CrSiB [Cmcm, No. 63] / PBE / total magnetic moment per atom: 0.00 Bohr magnetons per atom
LaScSb2 [R-3m] / r2SCAN / Fermi-level density of states normalized to its average on the emptier side: 0.30 / mean DOS on the emptier side of the Fermi level: 0.43 per eV per atom